Computed values

Fr$_{2}$Rb$_{2}$Cu$_{3}$AgTe$_{4}$ [#8] by r2SCAN+rVV10 → electron effective mass m* 0.13 m₀
Ga$_{3}$AlP$_{3}$Sb [#38] by MACE-MPA-0 (machine-learned potential) → bulk modulus B 73 GPa
SnGeSi$_{4}$ [#156] by LDA → formation energy per atom 0.09 eV atom⁻¹
ScAl$_{2}$BN$_{4}$ [#6] by PBEsol → Γ-point frequency of the computational cell's topmost phonon branch 1006 cm^-1
SiAsH [#156] by r2SCAN+rVV10 → formation energy per atom -0.03 eV atom⁻¹
NiCuTe [#216], -3% biaxial strain in the (001) plane by r2SCAN → computed bandgap 0.00 eV
tungsten diphosphide (WP$_{2}$) [#12], +3.6% shear strain between [100] and [010] by EV93 → average DOS within approximately ±0.2 eV of the Fermi level 0.292 states/eV per atom
Ta$_{4}$ZrNbW$_{2}$Co$_{4}$ [#38], -0.75% biaxial strain in the (001) plane by PBEsol → volume per atom 14.9 Å³/atom
WC-type vanadium(III) nitride by OFR2 → average DOS within approximately ±0.4 eV of the Fermi level 0.213 states/eV per atom
HfTaNi$_{4}$Si$_{4}$ [#65] by LAK → average DOS within approximately ±0.4 eV of the Fermi level 0.514 states/eV per atom
CsK$_{4}$Cl$_{5}$ [#71] by PET-OMat-S (machine-learned potential) (remark: without LO-TO splitting) → ω$_{max}$(Γ) 169 cm^-1
Pt$_{5}$In [#189], -0.8% biaxial strain in the (0001) plane by r2SCAN → volume per atom 15.9 Å³/atom
HfSn$_{2}$S$_{4}$Se$_{2}$ [#164] by r2SCAN → hole effective mass m$_{h}$* harmonically averaged over directions 0.514 m₀
ZrRhAl2 [P4/mmm] by PET-MAD-S 1.6 (machine-learned potential) → bulk modulus B 145 GPa
TlAlNAs [#160] by r2SCAN → average DOS within approximately ±0.2 eV of the Fermi level 0.234 states/eV per atom, polycrystalline shear modulus in the Voigt-Reuss-Hill approximation 15.60 GPa, VRH Young's modulus 42.88 GPa, c$_{11}$ 108.0 GPa, c$_{12}$ 64.58 GPa, c$_{13}$ 23.18 GPa
Ni$_{2}$CuAl [#123] by r2SCAN → basal-plane ρ$_{e}$-ph at 300 K 10.71 μΩ cm, c-axis resistivity due to electron-phonon scattering at 300 K 6.292 μΩ cm, electron-phonon coupling parameter 0.115, mean free path of electrons at 300 K 21.57 nm
BiSbGeO5 [Cm] by r2SCAN0 → volume per atom 14.4 Å³/atom
SrPb5Te6 [C2/m], +1.5% biaxial strain in the (010) plane by PBEsol → computed minimum direct band gap 1.017 eV
Rb$_{2}$PdS$_{2}$ [#71], on the lattice of K2PdS2 by CAM-B3LYP → computed bandgap 5.13 eV
TeO2 [C2], -3% biaxial strain in the (100) plane by r2SCAN → largest Te–ligand distance in the first coordination shell 1.966 Å, out-of-plane strain ε$_{⊥}$ for the (100) orientation 4.231 %
HfVI$_{6}$ [#12] by HSEsol → computed bandgap 2.36 eV
strontium dioxide (SrO$_{2}$) [#71], on the lattice of CaO2 by MS2 → computed bandgap 2.80 eV
Mg$_{5}$SeS$_{2}$Te$_{2}$ [#44] by PBEsol+D3(BJ) → electron effective mass m* 0.20 m₀
LaAsO$_{3}$ [#160] by LDA → electron effective mass m* 1.03 m₀